perovskite SrIrO3 (Pnma) / DFT-HSE06 (remark: doubtful: it includes the strain energy of another functional's geometry) / E_form: -1.56 eV per atom
Co6Si6Ta (#191) / DFT-r2SCAN / E_form: -0.41 eV per atom
AsPdRu (#216) / DFT-HSE06 (remark: doubtful: it includes the strain energy of another functional's geometry) / E_form: -0.35 eV per atom
AgAu3Pd3 (#176) / DFT-HSE06 (remark: doubtful: it includes the strain energy of another functional's geometry) / E_form: -0.12 eV per atom